DFT-r2SCAN gives an O atom (bonded to 2 Ga and 1 Zn; 3.26 Å from the defect) at interstitial H (charge +1; as a hydroxyl; nearest metals In at 2.6 Å, In at 2.6 Å, In at 2.8 Å, Ga at 3.3 Å and In at 3.3 Å) in amorphous form of InGaZnO4 (remark: such values missed their lab check; a learned potential made the glass) a quadrupole coupling C_Q of ¹⁷O of 5.99 MHz and a field-gradient asymmetry η of 0.08.